r²SCAN+rVV10 predicts that an N atom (bonded to C and W) of intact adsorbed W(NtBu)2(NMe2)2 on pristine (0001) facet of α-phase Al2O3 (adsorbed at an areal density of 0.73/nm²) has a N-C bond distance of 1.46 Å, a N-W bond distance of 1.75 Å and a vertical distance above the highest heavy atom of the adsorbate-free surface of 3.8 Å. r²SCAN+rVV10 predicts that an N atom (in a molecule with no bond to the surface; bonded to C and N) of intact adsorbed 1,2,4-triazole on amorphous SiO2 with 4.1 Si-CH3 per nm² (coverage 0.69 per nm²) (remark: one small patch, and a learned potential made the glass) has a N-C bond distance of 1.32 Å, a bond length d(N-N) of 1.35 Å and a vertical distance above the highest heavy atom of the adsorbate-free surface of -3.5 Å.